formula; symmetry; case; method; remark; result
Mo₃Se₈W; Imm2; (010) in-plane biaxial strain of +1.2%; PBE+D3(BJ); -; "hole mass (harmonic mean over directions) 0.823 m_e; energy relative to the unstrained cell 3.679 meV/atom; mean in-plane stress, positive in tension 2.568 GPa"
O₆SnSr₂Ti; I4/m; -; DFT (PBEsol); doubtful; hole mass (harmonic mean over directions) 1.661 m_e
CdPbSSe; R3m; -; WC; -; hole mass (harmonic mean over directions) 0.531 m_e
GaInSe₂; P6₃mc; -; PBE+D4; -; hole mass (harmonic mean over directions) 0.129 m_e
TaNbO5; P2/m; -0.5% biaxial strain in the (100) plane; DFT (PBEsol); doubtful; hole mass (harmonic mean over directions) 4.913 m_e
HfS₂Se₂Zr; P3m1; (0001) in-plane biaxial strain of +1.2%; DFT-LDA; -; "hole mass (harmonic mean over directions) 0.466 m_e; energy relative to the unstrained cell 3.208 meV/atom; mean in-plane stress, positive in tension 1.881 GPa"
InN₄ScY₂; R3m; (0001) plane strained biaxially by -4.5%, remaining dimensions unchanged; DFT (PBEsol); -; "hole mass (harmonic mean over directions) 0.405 m_e; energy relative to the unstrained cell 83.85 meV/atom; mean in-plane stress, positive in tension -24.94 GPa"
O₆PbSrTi₂; P4mm; with the lattice vectors of BaSrTi₂O₆; DFT (PBEsol); doubtful; hole mass (harmonic mean over directions) 1.571 m_e
monoclinic Ag₂CO₃; -; -; GLLB-SC; doubtful; hole mass (harmonic mean over directions) 1.250 m_e
GaN₅Sc₄; C2/m; -; DFT (PBE); -; hole mass (harmonic mean over directions) 0.439 m_e
FK; Fm-3m; at 8 gigapascals; DFT (PBE); doubtful; hole mass (harmonic mean over directions) 2.398 m_e
MoSSe₄Te₃W₃; Pm; strained +3.38% in shear between [100] and [010]; PBE+D3(BJ); -; "hole mass (harmonic mean over directions) 1.112 m_e; energy relative to the unstrained cell 5.533 meV/atom; shear stress 2.484 GPa"